DFT results

| compound | case | theory | remark | linear lattice strain per unit dopant concentration [Å3] | calculated lattice-strain component of ΔE$_{g}$ upon doping [eV] |
|---|---|---|---|---|---|
| In2O3 (Ia-3) with La on 1.56% of the In sites (4.8×10²⁰ cm⁻³) | periodic array of neutral dopants, site beside 6 O, at the undoped r2SCAN lattice, site symmetry 2 | r2SCAN | not checked against measurements; another form is close in energy, and other methods may prefer it | 4.03 | -0.033 |